{"compound": "clean α-Al₂O₃(0001) surface", "system": "Al atom (bonded to 3 N, and to 3 O of the surface) of intact adsorbed Al(NMe2)3, adsorbate coverage of 0.73 per nm²", "method": "r2SCAN ΔSCF on r2SCAN+rVV10 geometries", "remark": "its lab check passed, but had no case like this; partly dissociated, with a bond stretched by over 18%; its calibration, in a metal, may not carry over", "BE(Al 2p3/2) relative to E_vac of the surface prior to adsorption (single-line experimental calibration) [eV]": 79.80}
{"compound": "AlN(0001), with OH on three in four of the top Al atoms and H2O on the rest", "system": "surface Al atom (bonded to 3 N, and to O of the adsorbate; 1.8 Å below the adsorbate-free surface's top heavy atom) beside reacted acetic acid (split into C2H3O2 (on Al) and H (on O)), coverage 1.00 per nm²", "method": "HSE06 ΔSCF on r2SCAN+rVV10 geometries", "remark": "its lab check passed, but had no case like this; the slab has an unscreened polarization field; the surface is metastable, as it has a lower form; the slab's own field lowers the top's lines by roughly 0.55 eV against the substrate's; its calibration, in a metal, may not carry over; other products may be lower", "BE(Al 2p3/2) relative to E_vac of the surface prior to adsorption (single-line experimental calibration) [eV]": 78.68}
{"compound": "uncovered (111) face of aluminum", "system": "surface Al atom (bonded to H and 9 Al; level with the adsorbate-free surface's top heavy atom; one of 2 alike) beside the adsorbed product of the step H2 → H* + H* (H2 dissociates at a bond to H), adsorbate coverage of 0.91 per nm²", "method": "RPBE ΔSCF on r2SCAN+rVV10 geometries", "remark": "its lab check passed, but had no case like this; the product may have lower forms", "EB(Al 2p3/2) (EF = 0, calibrated to one experimental line) [eV]": 72.78, "ΔEB(Al 2p3/2) relative to the substrate line [eV]": 0.14}